DFT results

Q: What does PBEsol give for rhombohedral KNbO3?
A: The lowest zone-center optical phonon frequency (negative if imaginary) is 177.6 cm-1, the mean phonon thermal conductivity κ_ph at a temperature of 300 K is 8.608 W m-1 K-1, the in-plane (⊥ c) lattice thermal conductivity at 300 K is 8.673 W m-1 K-1, the κ_ph ∥ c at 300 K is 8.479 W m-1 K-1 and the directionally averaged lattice thermal conductivity at 300 K without isotope scattering is 8.655 W m-1 K-1.
Experiment gives KNbO3 (orthorhombic, Amm2) a thermal conductivity of 4 W/(m K).